With one-shot HSE06 on r²SCAN+rVV10 orbitals and geometries, we obtain for a free-standing (110) film of 6 cation layers cut from tetragonal (P42/nmc) Hf0.5Zr0.5O2 (indexed on a 3.6 × 3.6 × 5.2 Å cell, Hf and Zr in alternate planes, with 2 H2O taken up on each face per 26 Å² cell) (remark: not checked against measurements) an E(parent bulk) − E(monoclinic P21/c bulk) of 125.9 meV per cation.
Calculations on a polar o-phase (Pca21) ZrO2 (111) film with 8 layers of metal ions and vacuum on both sides (top and bottom surfaces each with 4 adsorbed H2O per 46 Å² cell, polar direction c) with one-shot HSE06 on r²SCAN+rVV10 orbitals and geometries (remark: not checked against measurements) yield an E(parent bulk) − E(monoclinic P21/c bulk) of 62.4 meV per cation.
Calculations on a free-standing (111) film of 5 cation layers cut from polar orthorhombic (Pca21) HfO2 (polar axis c, with 2 H2O taken up on each face per 45 Å² cell) with PBEsol on r²SCAN+rVV10 geometries (remark: not checked against measurements) yield an E(parent bulk) − E(monoclinic P21/c bulk) of 60.0 meV per cation.